r2SCAN meta-GGA gives the (Oᵢ–S_C) defect complex in 4H-SiC (P6₃mc, #186) (remark: S_C–O_i(+2) is lower with its parts further apart) a metastable transition level above valence band (+2/+1) of 1.71 eV.
r²SCAN with HSE06 band edges predicts that v_Ba in Ba₂Y₂O₅ (C2/m, #12) (remark: further charges may be stable) has a transition level above valence band (+2/0) of 0.50 eV, a transition level below conduction band (+2/0) of 3.85 eV, a transition level above valence band (-1/-2) of 1.13 eV and a transition level below conduction band (-1/-2) of 3.22 eV.
HSE06 hybrid DFT gives the (001) surface of Ag₂MgTiSe₄ (I4̄, #82) (terminated by a half-occupied layer of AgMg over 2 Se, from the bulk band edges) an ionization energy of 6.9 eV.
r²SCAN+rVV10 predicts that the (0001) surface of In₂VTe₄ (P3̄m1, #164) (terminated by Te over In) has a surface energy of 0.1 J/m2.
HSE06 hybrid DFT predicts that the (112̄) surface of beta-RuP₄ (terminated by P over P, 2 P, P, P and 3 Ru, from the bulk band edges) has an electron affinity of 4.2 eV.
HSE06 hybrid DFT gives the (P_N–In_Ga) defect complex in GaN a binding energy (positive if they attract) (Fermi level at the valence band's top) of -0.07 eV, a binding energy (positive if they attract) (Fermi level at mid-gap) of -0.23 eV, a binding energy (positive if they attract) (Fermi level at the conduction band's bottom) of -0.23 eV and a binding energy (positive if they attract) (between neutral defects) of -0.23 eV.
r²SCAN with HSE06 band edges gives Cr_Al in Bi₃Al₅O₁₂ (Ia3̄d, #230) (site 24d at 0.38 0 0.25) (remark: further charges may be stable) a unpaired electrons (charge +3) of 0.00, a unpaired electrons (charge +2) of 1, a unpaired electrons (charge +1) of 2, a unpaired electrons (charge 0) of 3, a unpaired electrons (charge -1) of 4 and a unpaired electrons (charge -3) of 4.
r2SCAN meta-GGA gives the (111) surface of CsCl-type LuCd (Pm-3m) (ending in half a plane of Cd over Lu) an outer atoms move out from slab middle (Cd) of -0.22 Å.
r²SCAN with HSE06 band edges gives Eu_La in LaSiBO₅ (P3₁, #144) a transition level above valence band (0/-1) of 3.49 eV and a transition level below conduction band (0/-1) of 3.68 eV.
r²SCAN+rVV10 gives a self-trapped hole (STH) in Cu₂MgSnTe₄ (I4̄2m, #121) (remark: no self-trapped carrier was found) a trapping energy of 0.00 eV.
r2SCAN meta-GGA predicts that the (110) surface of ZrMn4Al (F-43m) (ending in half a plane of Mn over ZrMn2Al) has a work function of 3.9 eV.
r²SCAN with HSE06 band edges predicts that Al_Zn in Zn₈Se₇S (F4̄3m, #216) (site 16e at 0.13 0.13 0.13) has a transition level above valence band (+1/0) of 2.45 eV and a transition level below conduction band (+1/0) of 0.02 eV.
r2SCAN meta-GGA gives the (001) surface of Sr₂MgMoO₆ (I4/m, #87) (terminated by Sr₂O₂ over MgMoO₄, from the bulk band edges) an ionization energy of 4.7 eV.
HSE06 hybrid DFT gives NaInGe2Cl8 (P-1) a calculated layer band gap of 4.34 eV.
DD-RSH-CAM predicts that As_Sn in Heusler Ru₂TiSn (Fm3̄m, #225) (remark: further charges may be stable) has a transition level above valence band (+1/0) of 0.42 eV and a transition level below conduction band (+1/0) of 0.00 eV.
DD-RSH-CAM gives v_Cu in Cu₃Ga₃Te₄Se₂ (C2, #5) (site 4c at 0.04 0 0.29) a transition level above valence band (0/-1) of 0.03 eV and a transition level below conduction band (0/-1) of 1.64 eV.